Simulation summary

- Sr5SnNb36O96 in C2: r2SCAN0 bandgap calculated with the r²SCAN0 hybrid functional 3.68 eV